First-principles data

At the HSE06 level, Si on As's site in ZnAs2 (space group P43212) (site 8b at 0.17 0.69 0.45) (remark: further charges may be stable) shows a transition level ε(0/1-) measured from the VBM of 0.45 eV and a transition level ε(0/1-) measured down from the CBM of 1.28 eV.
At the DD-RSH-CAM level, interstitial H in Cs2GeCl6 (space group Fm-3m) shows a transition level ε(1+/0) measured from the VBM of 4.36 eV, a transition level ε(1+/0) measured down from the CBM of 1.13 eV, a transition level ε(0/1-) measured from the VBM of 4.60 eV and a transition level ε(0/1-) measured down from the CBM of 0.89 eV.
According to r2SCAN+rVV10 with HSE06 band edges, a Se interstitial (Se$_{\mathrm{i}}$) in ScPSe$_3$S (space group No. 2) (remark: further charges may be stable) has a transition level ε(2+/1+) measured from the VBM of 0.53 eV, a transition level ε(2+/1+) measured down from the CBM of 1.47 eV, a transition level ε(1+/0) measured from the VBM of 0.74 eV and a transition level ε(1+/0) measured down from the CBM of 1.26 eV.
At the HSE06 level, interstitial H in LiMg2InSe4 (space group Pmn21) shows a transition level ε(1+/1-) measured from the VBM of 2.13 eV and a transition level ε(1+/1-) measured down from the CBM of 0.98 eV.
At the HSE06 level, Co on Al's site in La4Al2O9 (space group P21/c) (site 4e at 0.15 0.19 0.62) shows a transition level ε(1+/0) measured from the VBM of 1.23 eV, a transition level ε(1+/0) measured down from the CBM of 4.48 eV, a transition level ε(0/1-) measured from the VBM of 2.80 eV, a transition level ε(0/1-) measured down from the CBM of 2.92 eV, a transition level ε(1-/2-) measured from the VBM of 5.20 eV and a transition level ε(1-/2-) measured down from the CBM of 0.51 eV.
According to HSE06, O on the P site (OP) in AlSiP$_3$ (space group No. 62) (4c position, (x, y, z) = (0.11, 0.25, 0.09)) has a transition level ε(1+/0) measured from the VBM of 0.86 eV and a transition level ε(1+/0) measured down from the CBM of 0.01 eV.
At the r2SCAN+rVV10 with HSE06 band edges level, Au vacancy in BaLaAuTeSe2 (space group Cmcm) shows a transition level ε(0/1-) measured from the VBM of 0.03 eV and a transition level ε(0/1-) measured down from the CBM of 1.74 eV.
At the r2SCAN+rVV10 with HSE06 band edges level, Ba on the Mo site (BaMo) in 2H-moly disulfide (remark: further charges may be stable) shows a transition level ε(1+/0) measured from the VBM of 0.08 eV, a transition level ε(1+/0) measured down from the CBM of 1.40 eV, a transition level ε(0/1-) measured from the VBM of 0.37 eV, a transition level ε(0/1-) measured down from the CBM of 1.11 eV, a transition level ε(1-/2-) measured from the VBM of 1.19 eV and a transition level ε(1-/2-) measured down from the CBM of 0.28 eV.
According to r²SCAN, the complex formed by Sr on the Hf site and F on the O site (SrHf–FO) in m-hafnium(IV) oxide (remark: at or just beyond a band edge in HSE06) has a transition level ε(1-/2-) measured from the VBM of 4.91 eV.
At the r²SCAN level, the complex formed by P on the Si site and N on the O site (PSi–NO) in zircon-type hafnium(IV) silicate (remark: N_O–P_Si(+6) may not be converged; N_O–P_Si(+5) may not be converged; the host may rearrange around N_O–P_Si(+6)) shows a transition level ε(6+/5+) measured from the VBM of -0.58 eV.
According to r2SCAN with HSE06 band edges, S on the Hg site (SHg) in Mg$_3$HgS$_4$ (space group No. 31) has a transition level ε(2+/1+) measured from the VBM of 0.44 eV, a transition level ε(2+/1+) measured down from the CBM of 2.78 eV, a transition level ε(1+/0) measured from the VBM of 0.92 eV, a transition level ε(1+/0) measured down from the CBM of 2.30 eV, a transition level ε(0/1-) measured from the VBM of 2.09 eV and a transition level ε(0/1-) measured down from the CBM of 1.13 eV.
At the DD-RSH-CAM level, N on the Ge site (NGe) in Ge$_5$Si$_{11}$ (space group No. 1) (Wyckoff position 1a (0.0, 0.87, 0.37)) shows a transition level ε(1+/0) measured from the VBM of 0.03 eV, a transition level ε(1+/0) measured down from the CBM of 0.97 eV, a transition level ε(0/1-) measured from the VBM of 0.68 eV and a transition level ε(0/1-) measured down from the CBM of 0.33 eV.
At the HSE06 level, S on the F site (SF) in Na$_3$Ag$_3$W$_2$O$_6$F$_6$ (space group No. 148) (remark: further charges may be stable) shows a transition level ε(0/1-) measured from the VBM of 1.45 eV and a transition level ε(0/1-) measured down from the CBM of 2.57 eV.
At the HSE06 level, S on the O site (SO) in dilithium peroxide (space group No. 12) shows a transition level ε(1+/0) measured from the VBM of 0.98 eV and a transition level ε(1+/0) measured down from the CBM of 3.93 eV.
According to r2SCAN with HSE06 band edges, Si on the Ga site (SiGa) in Ga$_4$As$_3$P (space group No. 215) has a transition level ε(1+/0) measured from the VBM of 1.66 eV and a transition level ε(1+/0) measured down from the CBM of 0.01 eV.
According to r²SCAN, an oxygen–hafnium divacancy (VO–VHf) in hafnium zirconate (space group No. 7) (ordered alloy) (remark: the host may rearrange around v_Hf–v_O(+1); the host may rearrange around v_Hf–v_O(0)) has a transition level ε(1+/0) measured from the VBM of 0.68 eV.